Computed values

- tetragonal SrCo2Sb2 (101) surface (space group I4/mmm, tetragonal), 12.0 Å film: DFT-PBEsol surface energy σ 1.01 J m-2